Calculated properties

amorphous InGaZnO$_{4}$ (a-InGaZnO$_{4}$), O atom (bonded to 3 Ga and 1 Zn; 3.90 Å from the defect) at interstitial H (charge -1; as H on metal; nearest metals Zn at 1.7 Å, In at 2.1 Å, Zn at 2.9 Å, Ga at 3.0 Å and In at 3.2 Å) by r²SCAN (remark: such values missed their lab check; a learned potential made the glass; usually not the lowest form at this charge; includes a lasting rearrangement of the glass) → C_Q (e²qQ/h) of ¹⁷O -2.08 MHz, η$_{Q}$ 0.69